| Crystal | Space group | System | Functional | Result |
|---|---|---|---|---|
| RhFe<sub>4</sub>Cr | F-43m | - | GAM | electronic density of states near the Fermi level (within about 0.4 eV) 1.083 states/eV per atom; spin polarisation near the Fermi level 21.68 %; maximum site-projected spin moment 3.037 μ_B |
| Ir<sub>2</sub>Ru<sub>2</sub>La<sub>2</sub>AsP<sub>3</sub> | C2 | - | r2SCAN+SOC | electronic density of states near the Fermi level (within about 0.4 eV) 0.450 states/eV per atom; enthalpy of mixing ΔH<sub>mix</sub> from the I-4m2 end members LaRuIrAs<sub>2</sub> and LaRuIrP<sub>2</sub> -2.096 meV atom⁻¹ |
| Cu<sub>3</sub>CoY<sub>4</sub> | Pmm2 | - | HSE12s | electronic density of states near the Fermi level (within about 0.4 eV) 0.685 states/eV per atom |
| LaRu2SiP | Fmm2 | - | r²SCAN | electronic density of states near the Fermi level (within about 0.4 eV) 0.386 states/eV per atom |
| Pt<sub>3</sub>Co<sub>3</sub>Fe<sub>2</sub> | Pmmm | Al at the Fe position, 1 in 8 | r2SCAN+rVV10 | electronic density of states near the Fermi level (within about 0.4 eV) 0.605 states/eV per atom; spin polarisation near the Fermi level -57.49 %; net spin magnetisation per cell 48.99 μ_B; maximum site-projected spin moment 3.310 μ_B |
| AgZn7Ga4 | P-3m1 | neutral Ag vacancy, 48-atom cell | PBEsol | electronic density of states near the Fermi level (within about 0.4 eV) 0.317 states/eV per atom |
| Bi<sub>3</sub>Pd<sub>4</sub>SrBa<sub>2</sub> | C222 | Pb at the Bi position (5-fold site), 1 in 9 | rev-vdW-DF2 | electronic density of states near the Fermi level (within about 0.4 eV) 0.499 states/eV per atom |
| Ni<sub>5</sub>Mo | P-62m | vanadium at the Mo position, 1 in 6 | HSE06 | electronic density of states near the Fermi level (within about 0.4 eV) 0.643 states/eV per atom |